First-principles data

zinc metasilicate (space group Ibam), (100)-plane biaxial strain: -1% by DFT-PBE → theoretical lowest direct bandgap 3.787 eV